Calculated properties

Crystal, Symmetry, Case, Functional, Calculated absorber energy bandgap (Eg) in the photodiode [eV]
HfO2, Pbca, "wavelength: 213, thickness: 1200, diameter: 40, bias: 3, gap: HSE06, bands: semilocal", "HSE06, with r2SCAN's spin-orbit correction", 5.65